Computed values

| Compound | Case | Method | Remark | Result |
|---|---|---|---|---|
| SiH(NMe2)3 adsorbed on Ir(111), with a quarter layer of O in fcc hollows (2×2) | coverage 0.98 × 10¹⁴ cm⁻², molecular state | vdW-DF2 | at best metastable, as a reacted form is lower in r2SCAN+rVV10 | shortest bond from adsorbate H to surface Ir 1.81 Å |
| the gas-phase dissociative electron attachment e⁻ + ScMe2 → ScMe + CH3⁻ | - | PBE0-D3(BJ)//ωB97X-D3(BJ) | not checked against measurements | thermochemical threshold energy at 0 K 2.72 eV |